First-principles data

a Ga dangling bond (backed by three N) after Cl addition, near the interface of Si3N4 on the polar faces of Al0.25Ga0.75N (depth 0.6 Å in Al0.25Ga0.75N from interface 1 between metal-polar (0001) Al0.25Ga0.75N and Si3N4) was studied in r2SCAN (remark: one site in one model; shallow levels aren't counted; a lower structure may be missing; the passivant also bonds to other atoms; the carrier is trapped on other atoms nearby), where its stable charge with the Fermi level at the VBM of Al0.25Ga0.75N equals 1 e and its stable charge with the Fermi level at the CBM of Al0.25Ga0.75N equals 0.00 e.